DFT results

Q: What does DFT-r2SCAN give for monoclinic As1 Cd1 Ge1 P1 [No. 9]?
A: The first-neighbor distance r(Ge–P) is 2.34 Å, the first-neighbor distance r(Ge–As) is 2.43 Å and the first-neighbor distance r(Cd–P) is 2.56 Å.

Task: estimate the r2SCAN+rVV10 result for monoclinic silver chromium thiophosphate [No. 13].
Answer: first-neighbor distance r(P–S) 1.97 Å, first-neighbor distance r(Cr–S) 2.42 Å and first-neighbor distance r(Ag–S) 2.69 Å

Q: What does r2SCAN+rVV10 give for triclinic I3 Sr1 [No. 2]?
A: The shortest I–I bond length is 2.90 Å and the first-neighbor distance r(Sr–I) is 3.25 Å.

Task: estimate the DFT-r2SCAN result for cubic Au1 Cr2 Se4 [No. 227].
Answer: first-neighbor distance r(Cr–Se) 2.53 Å and first-neighbor distance r(Au–Se) 2.54 Å

Task: estimate the DFT-r2SCAN result for ScCrN2 [R-3m].
Answer: first-neighbor distance r(Cr–N) 2.11 Å and first-neighbor distance r(Sc–N) 2.20 Å

Task: estimate the DFT-r2SCAN result for orthorhombic Ba1 O8 Si2 U1 [No. 63].
Answer: first-neighbor distance r(Si–O) 1.60 Å, first-neighbor distance r(U–O) 1.81 Å and first-neighbor distance r(Ba–O) 2.91 Å

Task: estimate the DFT-r2SCAN result for tetragonal Sb1 Zr2 [No. 139].
Answer: shortest Zr–Zr bond length 2.92 Å and first-neighbor distance r(Zr–Sb) 2.94 Å

Task: estimate the DFT-r2SCAN result for monoclinic lanthanum niobate [No. 13].
Answer: first-neighbor distance r(Nb–O) 1.85 Å and first-neighbor distance r(La–O) 2.44 Å

Task: estimate the DFT-r2SCAN result for monoclinic Cu6 La6 O17 [No. 12].
Answer: first-neighbor distance r(Cu–O) 1.82 Å and first-neighbor distance r(La–O) 2.38 Å

Task: estimate the r2SCAN+rVV10 result for defect chalcopyrite cadmium aluminum selenide.
Answer: first-neighbor distance r(Al–Se) 2.40 Å and first-neighbor distance r(Cd–Se) 2.65 Å

Task: estimate the DFT-r2SCAN result for KAsO2 [Pbcm].
Answer: first-neighbor distance r(As–O) 1.69 Å and first-neighbor distance r(K–O) 2.64 Å

Task: estimate the DFT-r2SCAN result for monoclinic Ba1 Ir1 O8 P2 [No. 12].
Answer: first-neighbor distance r(P–O) 1.51 Å, first-neighbor distance r(Ir–O) 1.95 Å and first-neighbor distance r(Ba–O) 2.78 Å